Simulation summary

We ran r2SCAN on an a-SiO2/largely crystalline HfO2 stack with a dipole layer of 75% Sr/25% Ti oxide (remark: a learned potential made the glass) and found that its threshold shift is -0.927 V, its added thickness is 2.456 Å and its energy per cation from its crystalline oxide is -0.981 eV. When Fm-3m LaSb(100) on top of F-43m BAs(110) is calculated with r2SCAN+rVV10 with HSE06 band edges (remark: this method failed a lab check: a barrier's change between two metals on one substrate), the electron barrier is 1.30 eV and the hole barrier is 0.45 eV. We ran r2SCAN+rVV10 on C2/m Ga2O3(100)/C2/c SrAl4O7(100) and found that its work of separation is 0.78 J/m², its shortest distance across is 1.94 Å and its interface dipole is 1.03 eV. When c-BN(110) covered by Nb5Si3 is calculated with r2SCAN, the interface energy is 4.04 J/m². We ran r2SCAN+rVV10 on P63/mmc PtSn(10-10)/Fm-3m CaO(100) and found that its shortest distance across is 2.22 Å and its interface dipole is 2.37 eV. When Ru(0001)/scheelite-type CaWO4(001) is calculated with r2SCAN+rVV10 (remark: this method failed a lab check: a work of adhesion's change between two substrates), the work of separation is 0.96 J/m², the work of adhesion (at most twice the metal's surface energy) is 0.96 J/m² and the contact angle is 135 degrees. When Imm2 Cu2SnTe3(010) on Pnma GeSe(001) is calculated with r2SCAN+rVV10 with HSE06 band edges (remark: this method failed a lab check: a barrier's change between two metals on one substrate), the electron barrier is 1.13 eV and the hole barrier is 0.20 eV. When I-42d SiO2(001) on Im-3m Nb(100) is calculated with r2SCAN+rVV10 (remark: this method missed its lab check), the static permittivity of the film's bulk crystal along the normal is 4.02 and the electronic permittivity of the film's bulk crystal along the normal is 2.21. When P63/mmc Ru(0001)/I-42d CuGaS2(103) is calculated with r2SCAN+rVV10 (remark: this method failed a lab check: work of separation), the work of separation is 2.56 J/m². We ran r2SCAN on Si(001) covered by Er3Si5, with Ba segregated at the interface and found that its interface energy is 0.68 J/m². We ran r2SCAN+rVV10 on Pt(111)/orthorhombic perovskite-type NaTaO3(120) and found that its spacing is 1.87 Å. When F-43m ZnTe(110) on P-4m2 CdZnTe2(112) [zincblende (110)] is calculated with r2SCAN+rVV10 (remark: not checked against measurements), the valence offset (film less substrate) is 0.01 eV and the conduction offset (film less substrate) is 0.47 eV.